Calculated properties

Within r2SCAN, D019 YAl3 (P63/mmc, #194) is found to have a lattice parameter a of 6.297 Å and a c of 4.558 Å. In the lab, it shows a = 6.299, c = 4.584 Å (hexagonal, low-temperature).
A Hg-on-In substitution in trigonal YScInN3 (P3m1, #156) (substituted fraction x = 1/4) was studied in r2SCAN, where its lattice parameter a equals 3.358 Å, its c equals 8.012 Å, its mean dopant-site bond length (CN = 6) equals 2.441 Å and its volumetric strain based on volume per atom equals 1.026 %.
Within PBE, orthorhombic ZrTiO4 (Pmc21, #26) is found to have a lattice parameter a of 3.902 Å, a lattice parameter b of 9.436 Å, a c of 6.199 Å, a density ρ of 2.955 g/cc, a mean NN distance of 1.912 Å and a minimum nearest-neighbour distance of 1.801 Å. In experiments on ZrTiO4 (orthorhombic, Pbcn), the density is 5.06 g/cm³.
Within PBEsol, cubic NiCu2Al (F-43m, #216) is found to have a lattice parameter a of 5.701 Å, a density ρ of 7.627 g/cc, a mean NN distance of 2.469 Å and a minimum nearest-neighbour distance of 2.469 Å.
A Cd-on-Ga substitution in trigonal ScCu2GaO4 (P-3m1, #164) (substituted fraction x = 1/4) was studied in r2SCAN, where its lattice parameter a equals 3.153 Å, its c equals 11.37 Å, its mean dopant-site bond length (CN = 6) equals 2.244 Å and its volumetric strain based on volume per atom equals 3.661 %.
trigonal MgCdZnO3 (P3m1, #156) was studied in PBE, where its lattice parameter a equals 3.365 Å and its c equals 8.424 Å.
Within PBE, orthorhombic SrRuO3 (Cmcm, #63) is found to have a lattice parameter a of 3.245 Å, a lattice parameter b of 10.17 Å, a c of 7.480 Å, a density ρ of 6.370 g/cc, a mean NN distance of 2.114 Å and a mean interatomic distance between ruthenium and its 6 nearest neighbouring atoms of 2.024 Å. In experiments on SrRuO3 (orthorhombic, Pnma), the density is 6.484 g/cm³.
Lu substituting for La in LaRh2B2C (I4/mmm) (1 in 5) was studied in PBEsol, where its lattice parameter a equals 3.822 Å, its c equals 10.27 Å, its mean dopant-site bond length (CN = 4) equals 2.587 Å and its volumetric strain based on volume per atom equals -1.425 %.
monoclinic Sb6SeTe8 (Cm, #8) was studied in r2SCAN+D3(BJ), where its lattice parameter a equals 7.365 Å, its lattice parameter b equals 12.76 Å and its c equals 10.55 Å.
Within PBE, orthorhombic Ta2O5 (Pmmn, #59) is found to have a lattice parameter a of 3.871 Å, a lattice parameter b of 13.13 Å and a c of 3.897 Å.
Nb substituting for Ti in cubic SrTiO3 (Pm-3m) (1 in 8) was studied in r2SCAN, where its lattice parameter a equals 3.930 Å, its mean dopant-site bond length (CN = 6) equals 1.971 Å and its volumetric strain based on volume per atom equals 1.313 %.
A vanadium-on-Ti substitution in orthorhombic TiTaSi4 (F222, #22) (substituted fraction x = 1/6) was studied in PBE, where its lattice parameter a equals 4.795 Å, its lattice parameter b equals 8.326 Å, its c equals 8.616 Å, its mean dopant-site bond length (CN = 14) equals 2.833 Å and its volumetric strain based on volume per atom equals -0.679 %.
orthorhombic TiW2 (Cmmm, #65) was studied in PBE, where its lattice parameter a equals 3.172 Å, its lattice parameter b equals 13.47 Å and its c equals 4.523 Å.
Within PBE+D3(BJ), a Cd-on-In substitution in hexagonal InS (P63/mmc, #194) (substituted fraction x = 1/16) is found to have a lattice parameter a of 3.890 Å, a c of 15.93 Å, a mean dopant-site bond length (CN = 4) of 2.586 Å and a volumetric strain based on volume per atom of -0.545 %.
Within PBE, a Cl-on-S substitution (site 3 of 5) in monoclinic Cd4HgS5 (Cm, #8) (substituted fraction x = 1/15) is found to have a lattice parameter a of 7.347 Å, a lattice parameter b of 4.241 Å, a c of 17.51 Å, a mean dopant-site bond length (CN = 4) of 2.928 Å and a volumetric strain based on volume per atom of 2.648 %.
monoclinic Ga6P2AsSb3 (Pm, #6) was studied in PBEsol, where its lattice parameter a equals 7.120 Å, its lattice parameter b equals 4.114 Å and its c equals 10.07 Å.